compound	space group	case	functional	result
Ca2PtGe2	C2/m, No. 12	Ge-site Pb (4-fold site), 1 out of 12	r2SCAN	lattice parameter along the a axis 10.74 Å; lattice parameter b 4.415 Å; unit-cell edge length c 10.58 Å; average nearest-neighbor distance at the 4-coordinate dopant site 2.819 Å; change in average atomic volume 2.154 %
Rb2TcCl2Br4	I4/mmm, No. 139	-	r2SCAN	lattice parameter along the a axis 7.305 Å; unit-cell edge length c 10.17 Å; theoretical density 4.035 g/cm³; mean nearest-neighbour (NN) spacing 2.702 Å; smallest interatomic separation 2.345 Å
SnAs	I4mm, No. 107	-	r2SCAN	lattice parameter along the a axis 3.967 Å; unit-cell edge length c 6.362 Å
CsVS2O8	P-3, No. 147	-	PBEsol	lattice parameter along the a axis 4.893 Å; unit-cell edge length c 8.785 Å
VW5Mo6	Immm, No. 71	-	r2SCAN	lattice parameter along the a axis 4.445 Å; lattice parameter b 6.289 Å; unit-cell edge length c 13.36 Å
CdTe	C2	-	PBEsol	lattice parameter along the a axis 15.65 Å; lattice parameter b 9.039 Å; unit-cell edge length c 10.28 Å
ordered Hf0.5Ti0.5N	R3m, No. 160	-	r2SCAN	lattice parameter along the a axis 3.354 Å; unit-cell edge length c 16.40 Å
FeTi2Si2	C2/m, No. 12	-	r2SCAN	lattice parameter along the a axis 9.317 Å; lattice parameter b 3.769 Å; unit-cell edge length c 8.914 Å; theoretical density 4.988 g/cm³; mean nearest-neighbour (NN) spacing 2.361 Å; angle β between the conventional lattice vectors a and c 117.9 degrees